First-principles data

orthorhombic Bi3Y4Sb [Cmmm, orthorhombic] / HSE06 / atomic volume: 30.9 A^3/atom